PBEsol predicts that random vacancies on the V sublattice of trivanadium silicide [No. 223] (defect concentration 8% on the V sublattice, 6.2 per 100 sites overall, FM starting configuration) has a d_min(Si–Si) of 3.82 Å, a minimum Si–V nearest-neighbor distance of 2.46 Å and a d_min(V–V) of 2.23 Å.